Calculated properties

Mo1 O6 Re1 [P21/m]
functional: rVV10
average distance from the Re site to its 5 nearest neighbors: 1.889 angstrom